{"compound": "Ga2AlInAs2Sb2", "space_group": "Cm", "method": "r2SCANh", "remark": "doubtful: it includes the strain energy of another functional's geometry", "mixing enthalpy with respect to Cm InAl3As2Sb2 and Cm InGa3As2Sb2 [meV per atom]": -8.880}